Simulation summary

When cubic Mn3Ga (space group Fm-3m, #225) is calculated with r²SCAN-L, the theoretical bandgap is 0.0 eV. In experiments on Mn3Ga (tetragonal DO22, I4/mmm), the band gap is 0 eV (a metal, no gap).
We ran r2SCAN meta-GGA on Pd3Ni2GeSi4 (space group Amm2, #38) and found that its electronic DOS in a window of about ±0.2 eV centered on the Fermi energy is 0.422 states/eV per atom.
When MoNbCo2Si4 (space group P-4m2, #115) is calculated with GGA-PBEsol, the lowest optical phonon frequency at Γ (imaginary shown as negative) is -147.2 1/cm.
We ran PET-OMAD-S (machine-learned potential) on Pt3AuGa4 (space group P4/mmm, #123) (remark: doubtful: it relaxed to a cell whose proportions differ from the given one's by over 8%) and found that its polycrystalline shear modulus in the Voigt-Reuss-Hill approximation is 16.26 GPa, its E_Hill is 47.10 GPa, its C11 is 167.6 GPa, its C12 is 140.5 GPa, its C13 is 130.2 GPa and its C33 is 263.4 GPa.